Computed values

* non-crystalline SiO2 carrying 4.1 Si-CH3 terminations per nm² of surface, C atom (bonded to 3 H and Al; one of 3 alike) of intact adsorbed AlMe3, coverage 0.69 per nm²: r²SCAN on r²SCAN+rVV10 geometries (remark: one small patch, and a learned potential made the glass; at best metastable, as a reacted form is lower) Bader charge on C in the ground state -0.69 e, q_Bader(C) with the core hole (hole charge included) -1.33 e, Bader electron gain ΔN of the adsorbate in response to core ionization (overestimates the transferred charge) 0.06, peak-to-peak variation of the initial-state carbon 1s shift among like atoms 0.13 eV
* (0001) face of ruthenium with 25% of its hcp hollows filled by oxygen in a 2×2 superstructure, C atom (in C6H18N3Ti; bonded to 3 H and N; one of 6 alike) of the adsorbed product of the step Ti(NMe2)4 → Ti(NMe2)3* + NMe2*, coverage 0.99 per nm²: r²SCAN on r²SCAN+rVV10 geometries (remark: the product may have lower forms) Bader charge on C in the ground state 0.42 e, peak-to-peak variation of the initial-state carbon 1s shift among like atoms 0.26 eV